[ωB97M-V/SMD//B3LYP-D4 with no outer waters] [Al(C5H9NO2)(OH)(H2O)4]²⁺(aq), octahedral, singlet, ligand bound by 1 carboxyl O, protonated at amine N; ligand, in any protonation state: L-prolinate: Al–O(carboxyl) Wiberg bond index = 0.40, bond order between aluminum and coordinated OH⁻ from Wiberg analysis = 0.59, smallest Al–O(water) Wiberg bond index (WBI) = 0.33, largest Wiberg index between aluminum and any aqua ligand = 0.35